* monoclinic VPtNi (space group C2/c), (001)-plane biaxial strain: +1.2%: GGA-PBE theoretical bandgap 0.0 eV
* monoclinic TaMo5 (space group P2/m): RPBE theoretical bandgap 0.0 eV
* Pt2Cu3 (space group R-3m): GGA-PBE theoretical bandgap 0.0 eV
* wurtzite indium mononitride: B3LYP theoretical bandgap 1.0 eV; vs experiment: band gap = 0.7 eV (300 K, direct)
* tetragonal Si2C3 (space group I-4m2), under uniaxial strain of +2.4% in the [001] direction: DFT-LDA theoretical bandgap 1.0 eV
* orthorhombic WTiS4 (space group Imma), pressurized to 20 GPa: r2SCAN+SOC theoretical bandgap 0.0 eV
* LaBiAl2O6 (space group I-42m): GGA-PBE theoretical bandgap 2.6 eV
* triclinic InAl2Sb3 (space group P1), under uniaxial strain of +3% in the [001] direction: PBE+D3(BJ) theoretical bandgap 0.6 eV